Ga3Sc4Si (Pmm2) by mBEEF → D(E) averaged from about 0.4 eV below to about 0.4 eV above E_F 0.685 states/eV per atom